monoclinic HfO2 (space group P21/c), Tc on Hf's site, net spin 0 μB at charge -3 and 1 μB at charge -4, in a metastable form at charge -3 by DD-r2SCAN (remark: one charge is never the lowest (negative U); a lower electronic state was found; the host also self-traps holes; such values missed their lab check) => full width at half maximum of the emission band at 0 K for hole capture at charge -4 0.48 eV